First-principles data

At the PET-OMAD-S (machine-learned potential) level, the (100) surface of Al3NAs2 in I-4m2 (7.5 Å film) shows a γ_surf of 0.68 J m⁻².
According to PET-OMAD-S (machine-learned potential), the (100) surface of PdZnAl4 in I422 (6.2 Å film) has a γ_surf of 1.16 J m⁻².
At the GGA-PBE level, a (010) slab of orthorhombic NbP2Ta in Imm2 (6.6 Å film) (remark: doubtful: it includes the strain energy of another functional's geometry) shows a γ_surf of 2.69 J m⁻².
At the PET-OMAD-S (machine-learned potential) level, a (110) slab of tetragonal lanthanum dicarbide (16.8 Å film) shows a γ_surf of 0.33 J m⁻².
According to GGA-PBEsol, the (11-20) surface of HfC in P63mc (3.8 Å film) has a γ_surf of 1.80 J m⁻². Experiment gives HfC (phase not stated) a mean surface energy of 1.825 J/m² (1773 K, multiphase equilibrium).
According to GGA-PBEsol, the (010) surface of HfTiC in Cmmm (7.6 Å film) has a γ_surf of 2.72 J m⁻².
According to GGA-PBEsol, a (100) slab of orthorhombic GePd2Si in Pmn21 (6.9 Å film) has a γ_surf of 1.44 J m⁻².
At the PBE+D3 level, the (010) surface of Mg2Zn3Te5 in R3m (6.6 Å film) shows a γ_surf of 0.44 J m⁻².
At the PET-OMat-S (machine-learned potential) level, a (010) slab of monoclinic Al5InN6 in C2/m (8.9 Å film) shows a γ_surf of 3.03 J m⁻².
At the SevenNet-l3i5 (machine-learned potential) level, the (010) surface of IrCoSi2 in Pmc21 (12.4 Å film) shows a γ_surf of 2.25 J m⁻².
According to GGA-PBEsol, a (110) slab of zircon-type yttrium arsenate in I41/amd (10.0 Å film) has a γ_surf of 0.87 J m⁻².
At the GGA-PBEsol level, a (010) slab of monoclinic NiPdSi2 in P21/m (6.8 Å film) shows a γ_surf of 1.84 J m⁻².
According to PET-OMat-S (machine-learned potential), a (110) slab of orthorhombic Ge2HfSi2Ti in F222 (4.3 Å film) has a γ_surf of 1.15 J m⁻².
At the GGA-PBE level, a (11-20) slab of hcp silver (5.9 Å film) shows a γ_surf of 0.89 J m⁻². In the lab, Ag (Fm-3m) shows a mean surface energy of 1.14 J/m².
At the MACE-MPA-0 (machine-learned potential) level, a (11-20) slab of rhombohedral MgO2Zn in R-3m (9.1 Å film) shows a γ_surf of 1.67 J m⁻².
At the GGA-PBEsol level, a (110) slab of tetragonal aluminum tantalate in I41md (4.6 Å film) shows a γ_surf of 1.17 J m⁻².
At the GGA-PBEsol level, a (110) slab of cubic PtSiZr in F-43m (6.4 Å film) shows a γ_surf of 2.19 J m⁻².
According to r2SCAN+D3(BJ)-ATM, a (001) slab of orthorhombic HfPtSi in Pnma (7.5 Å film) (remark: doubtful: it includes the strain energy of another functional's geometry) has a γ_surf of 2.67 J m⁻².
According to PET-OMAD-S (machine-learned potential), a (10-11) slab of hexagonal Au2La in P6/mmm (10.8 Å film) has a γ_surf of 0.72 J m⁻².
According to PET-OMat-S (machine-learned potential), a (11-20) slab of trigonal C3GeSi3Sn in P3m1 (5.0 Å film) has a γ_surf of 1.09 J m⁻².
At the BLYP level, the (001) surface of NiH in Fm-3m (11.2 Å film) shows a γ_surf of 0.94 J m⁻².
According to r²SCAN, a (100) slab of tetragonal LaO8TaTi2 in I-4m2 (10.6 Å film) has a γ_surf of 0.33 J m⁻².
At the GGA-PBE level, a (0001) slab of β-silicon nitride (7.3 Å film) (remark: doubtful: it includes the strain energy of another functional's geometry) shows a γ_surf of 2.70 J m⁻². In experiments on Si3N4 (phase not stated), the mean surface energy is 1.8 J/m² (clean powder).
According to GGA-PBEsol, a (110) slab of orthorhombic S4SnZr in Imma (5.1 Å film) (remark: doubtful: it includes the strain energy of another functional's geometry) has a γ_surf of 0.47 J m⁻².